[PBE+D3(BJ)] arsenic triselenide (#12), -2% uniaxial strain along [001]: energy relative to the unstrained cell = 1.452 meV/atom, uniaxial stress, positive in tension = -0.976 GPa
[PET-MAD-S 1.6 (machine-learned potential)] Sc2TiSiO7 (#8), -3.6% biaxial strain in the (001) plane, other dimensions held: energy relative to the unstrained cell = 36.85 meV/atom, mean in-plane stress, positive in tension = -14.38 GPa
[MACE-MPA-0+D3(BJ) (machine-learned potential)] Y2ScInN4 (P2/m), -1.5% biaxial strain in the (010) plane, other dimensions held: energy relative to the unstrained cell = 8.127 meV/atom, mean in-plane stress, positive in tension = -6.826 GPa
[r2SCAN meta-GGA] Ge2ZrTiO8 (#3), +1.5% biaxial strain in the (001) plane: energy relative to the unstrained cell = 4.395 meV/atom, mean in-plane stress, positive in tension = 4.159 GPa
[DFT (PBEsol)] vacancy-ordered double perovskite potassium hexachlorotitanate, -1.6% uniaxial strain along [110]: energy relative to the unstrained cell = 0.587 meV/atom, uniaxial stress, positive in tension = -0.389 GPa
[DFT (PBEsol)] Cs2SnBrClI4 (#107), +1.5% biaxial strain in the (001) plane: energy relative to the unstrained cell = 0.851 meV/atom, mean in-plane stress, positive in tension = 0.228 GPa
[rigid-ion Morse (force field)] BaCa2Ti3O9 (#65), +0.5% biaxial strain in the (100) plane: energy relative to the unstrained cell = 0.641 meV/atom, mean in-plane stress, positive in tension = 1.731 GPa
[r2SCAN meta-GGA] CoPt3Ge4 (#6), +1.5% biaxial strain in the (001) plane: energy relative to the unstrained cell = 5.589 meV/atom, mean in-plane stress, positive in tension = 3.834 GPa
[DFT (PBE)] Ba2SrTi3O9 (#25), +2% uniaxial strain along [010], other dimensions held (remark: doubtful): energy relative to the unstrained cell = 4.049 meV/atom
[MACE-MPA-0 (machine-learned potential)] Ru2Co2PtAl5 (#99), +1.2% uniaxial strain along [001]: energy relative to the unstrained cell = 1.287 meV/atom, uniaxial stress, positive in tension = 2.575 GPa
[DFT (PBE)] BaSrHf2O6 (#225), -3.6% biaxial strain in the (001) plane: energy relative to the unstrained cell = 50.46 meV/atom, mean in-plane stress, positive in tension = -16.43 GPa
[r2SCAN meta-GGA] Ta2NbN3 (#155), -0.8% biaxial strain in the (10-10) plane: energy relative to the unstrained cell = 3.535 meV/atom, mean in-plane stress, positive in tension = -6.686 GPa
[DFT (PBE)] InAlPAs (#25), +2.4% biaxial strain in the (001) plane: energy relative to the unstrained cell = 8.111 meV/atom, mean in-plane stress, positive in tension = 2.126 GPa
[MEAM (force field)] rock-salt titanium nitride, +1.5% uniaxial strain along [001]: energy relative to the unstrained cell = 3.880 meV/atom, uniaxial stress, positive in tension = 8.525 GPa
[DFT-LDA] cadmium metastannate (#12), -2% biaxial strain in the (001) plane (remark: doubtful): energy relative to the unstrained cell = 4.796 meV/atom
[PBE+D3(BJ)] WNb3Se7Te (P3m1), -0.75% biaxial strain in the (0001) plane: energy relative to the unstrained cell = 1.574 meV/atom, mean in-plane stress, positive in tension = -1.363 GPa
[GFN1-xTB (tight binding)] ordered AlSb0.25As0.75 (#215), -3% uniaxial strain along [001]: energy relative to the unstrained cell = 2.489 meV/atom, uniaxial stress, positive in tension = -1.098 GPa
[DFT (PBE)] Si2N2O (Cmc21), +2% uniaxial strain along [010]: energy relative to the unstrained cell = 3.226 meV/atom, uniaxial stress, positive in tension = 4.461 GPa
[r2SCAN meta-GGA] V5B2Si T2 phase, +3% uniaxial strain along [110], other dimensions held (remark: doubtful): energy relative to the unstrained cell = 13.96 meV/atom
[PET-OMAD-S (machine-learned potential)] indium phosphate (#62), +2.4% uniaxial strain along [010], other dimensions held: energy relative to the unstrained cell = 3.474 meV/atom, uniaxial stress, positive in tension = 3.598 GPa
[PET-OMat-S+D3(BJ) (machine-learned potential)] ordered SnS0.5Se1.5 (#156), -2.25% biaxial strain in the (0001) plane: energy relative to the unstrained cell = 9.839 meV/atom, mean in-plane stress, positive in tension = -2.939 GPa
[GFN1-xTB (tight binding)] Co3NiSi8 (#221), -1% uniaxial strain along [110]: energy relative to the unstrained cell = 0.279 meV/atom, uniaxial stress, positive in tension = -0.774 GPa
[PET-OMAD-S (machine-learned potential)] Sn3SSe5, freestanding sheet, +2% biaxial strain in its plane: energy relative to the unstrained cell = 7.614 meV/atom, mean in-plane stress, positive in tension = 1.409 N/m
[LDA (VWN)] MnCo (P4/mmm), -3% biaxial strain in the (110) plane, other dimensions held (remark: doubtful: it includes the strain energy of another functional's geometry): energy relative to the unstrained cell = 5.045 meV/atom